Simulation summary

At the rev-vdW-DF2 level, tetragonal Li-Ir-Cu compound Li$_{4}$IrCu in I422 shows a volume of 15.5 Å3/atom.
According to rev-vdW-DF2, trigonal LiSi (lithium monosilicide) in P3m1 has a density of states within about 0.2 eV of the Fermi energy of 0.082 states/eV per atom.
At the DFT (LDA) level, trigonal Ge$_{3}$SeTe$_{2}$ in P3m1 shows a c$_{33}$ of 59.48 GPa, a c$_{44}$ of 41.33 GPa, a ν$_{VRH}$ of 0.216, a longitudinal sound speed in the polycrystalline material of 3.872 km/s, a polycrystalline shear wave velocity of 2.331 km/s and a Debye temperature derived from elastic moduli of 264.4 K.
At the rVV10 level, rhombohedral Cu$_{2}$GeCl$_{6}$ in R$\bar{3}$ shows a Voigt–Reuss–Hill shear modulus of 10.25 GPa, a Young's modulus (Voigt–Reuss–Hill average) of 26.56 GPa, a c$_{11}$ of 52.06 GPa, a c$_{12}$ of 19.85 GPa, a c$_{13}$ of 6.94 GPa and a c$_{33}$ of 32.80 GPa.
According to PET-OMAD-S (machine-learned potential), cubic magnesium indium nitride (Mg$_{3}$InN) in Pm$\bar{3}$m (remark: without LO-TO splitting) has a highest Γ-point phonon frequency of 418 cm-1.
According to DFT-HSE06, MgCdO2 in R3m has a volume of 14.1 Å3/atom.
According to DFT-PBEsol, tetragonal ZrS (zirconium monosulfide) in P4/nmm (biaxially strained by -0.8% in the (110) plane) has a density of states within about 0.2 eV of the Fermi energy of 0.648 states/eV per atom, an energy relative to the unstrained structure of 2.437 meV atom⁻¹ and an average in-plane stress (tensile positive) of -2.959 GPa.
According to HSE12s, trigonal cobalt aluminum silicide (Co$_{2}$AlSi$_{2}$) in P$\bar{3}$m1 (biaxially strained by +1.5% in the (10$\bar{1}$0) plane) (remark: without LO-TO splitting) has a highest Γ-point phonon frequency of 421 cm-1.
At the DFT-HSE06 level, monoclinic AgCNS in Cm shows a mass density of 2.914 g/cm³, a nearest-neighbor distance averaged over all atoms of 1.550 Å and an average distance from Ag to the nearest atom of 2.226 Å. In the lab, AgCNS (C2/c) shows a density of 3.746 g/cm³.
At the DFT-PBEsol level, Ti3TaSn2 in P-3m1 shows a c$_{33}$ of 246.2 GPa, a c$_{44}$ of 53.14 GPa, a free-carrier plasma energy averaged over all directions of 2.544 eV, an intraband plasma frequency ω$_{p}$ (E ∥ ab) of 2.299 eV, a Drude plasma energy ħω_p along the c axis of 2.975 eV and an orientation-averaged ρλ product of 19.76 10⁻¹⁶ Ω m².
At the DFT-HSE06 level, VW3N4 in Amm2 (on the lattice of TaW3N4) shows a density of states within about 0.2 eV of the Fermi energy of 0.442 states/eV per atom.
According to DFT-r2SCAN, rhombohedral Cd$_{3}$MgS$_{2}$Te$_{2}$ in R3m has a volume of 29.6 Å3/atom.
At the HSE06+D3(BJ) level, monoclinic Al$_{3}$GaTeSe$_{2}$S in Pm (remark: doubtful) shows a CBM effective mass of 0.40 m_e.
At the PBEsol+D3(BJ) level, tetragonal potassium zinc oxide (K$_{2}$ZnO$_{2}$) in I4/mmm shows a computed lowest direct band-gap energy E$_{dir}$ of 2.059 eV.
According to LAK, orthorhombic ordered YAs$_{0.25}$Sb$_{0.75}$ in Cmmm (remark: doubtful: it includes the strain energy of another functional's geometry) has a formation energy of -1.28 eV per atom.
At the DFT-HSE06 level, monoclinic Hg$_{3}$STe$_{2}$ in C2 shows a volume of 32.1 Å3/atom.